Calculated properties

According to r2SCAN, Ar in an interstitial position in zincblende BP (F-43m) has a Bader charge of the Ar atom in charge state +1 of -0.19 e and a Bader charge of the Ar atom in charge state 0 of -0.12 e.